Simulation summary

crystal  space group  case  theory  remark  electron effective mass [electron masses]  expt.
Ge2CO6  C222  at 2.5 GPa  PBE  -  0.48  -
K2ZnH2Br2  P4/mmm, no. 123  -  AM05+U  -  0.52  -
HfTiO4  P2/c  +1% uniaxial strain along [001]  PBE  doubtful: the differences between the cells may be largely numerical noise or rounding  3.33  -
Sb2SeTe2  -  2D sheet, +4.8% biaxial strain in its plane  r²SCAN  -  0.10  -
Os4GeSi3  R3  -  PBEsol  doubtful  1.25  -
Ca2AsH  P-6m2, no. 187  at 6 GPa  PBEsol  -  1.35  -
rubidium lanthanum fluoride RbLaF4  R-3m, no. 166  +0.8% biaxial strain in the (0001) plane  LDA  doubtful  0.53  -
lanthanum lutetium aluminum oxide La2LuAlO6  C2/m, no. 12  +0.8% uniaxial strain along [001]  LDA  -  1.09  -
In3GaSe3S  P3m1, no. 156  at 8 GPa  LDA  -  0.29  -
Na2Sb2O3Se  Imm2  -  PBE  -  0.77  -
indium oxide In2O3  R-3, no. 148  +5.4% shear strain between [0001] and [11-20]  BLYP+D3(BJ)  -  0.14  unstrained In2O3 (Ia-3): electron mass = 0.3 m_e (crystalline)
ordered In1.5Ga0.5O3  R3, no. 146  -1.6% biaxial strain in the (0001) plane  SCAN  -  0.20  -
Sn2Ge2SeTe3  Cm, no. 8  -3% uniaxial strain along [001]  revPBE  -  0.19  -
ordered NaBr0.75Cl0.25  Pm-3m, no. 221  -  optB88-vdW  -  0.34  -
H2CdGeO4  Pm, no. 6  -1% biaxial strain in the (001) plane  PBEsol  -  0.26  -
tin magnesium oxide SnMgO2  -  2D sheet, -2% biaxial strain in its plane  PBE  -  0.77  -